DFT results

RuIrSi4 (space group #123), ε_biax = +1% in the (110) plane by DFT-PBE -> density of states within about 0.2 eV of the Fermi energy 0.563 states/eV per atom, ΔE vs. the undeformed cell 0.815 meV atom⁻¹, average in-plane stress (σ_xx + σ_yy)/2 (tensile > 0) 0.926 GPa
BaHfC2 (space group #160) by DFT-PBEsol (remark: doubtful) -> density of states within about 0.2 eV of the Fermi energy 0.644 states/eV per atom
Zr2TiSe6 (space group #164) by DFT-PBEsol -> density of states within about 0.2 eV of the Fermi energy 0.486 states/eV per atom
NbMoO5 (space group #38) by DFT-PBEsol -> density of states within about 0.2 eV of the Fermi energy 0.283 states/eV per atom, spin polarization ratio near the Fermi energy 22.17 %, maximum spin magnetic moment on a single atom 0.269 Bohr magnetons
KGaBr3 (space group #161) by revPBE+D3(BJ) -> density of states within about 0.2 eV of the Fermi energy 0.203 states/eV per atom
Hf2VSnS8, nanosheet by DFT (LDA) -> density of states within about 0.2 eV of the Fermi energy 0.370 states/eV per atom, spin polarization ratio near the Fermi energy 84.92 %, maximum spin magnetic moment on a single atom 0.885 Bohr magnetons
NbZrO4 (space group P-4m2) by DFT-PBEsol -> density of states within about 0.2 eV of the Fermi energy 0.637 states/eV per atom, polycrystalline shear modulus in the Voigt-Reuss-Hill approximation 75.25 GPa, Hill Young's modulus E_H 201.1 GPa, elastic constant C11 413.3 GPa, elastic constant C12 221.6 GPa, elastic constant C13 79.57 GPa
RhAg (space group #65) by DFT-PBE -> density of states within about 0.2 eV of the Fermi energy 1.321 states/eV per atom, mean magnitude of the group velocity on the Fermi surface 3.469 10⁵ m/s
Ta2S5 (space group #65), P = 1.5 GPa by revTPSS -> density of states within about 0.2 eV of the Fermi energy 0.519 states/eV per atom
NbIr3 (space group Pm-3m) by DFT-PBEsol -> density of states within about 0.2 eV of the Fermi energy 0.402 states/eV per atom, mean magnitude of the group velocity on the Fermi surface 5.910 10⁵ m/s
FeNiB2 (space group Pmc21) by DFT-PBEsol (remark: doubtful) -> density of states within about 0.2 eV of the Fermi energy 0.227 states/eV per atom
TiReS4 (space group #187), P = 1 GPa by r²SCAN+rVV10 -> density of states within about 0.2 eV of the Fermi energy 0.638 states/eV per atom